Computed values

Calculations on ZnCuPtTi (I-4m2) with r2SCAN+rVV10 (remark: doubtful: it includes the strain energy of another functional's geometry) yield a formation enthalpy of -0.55 eV/atom.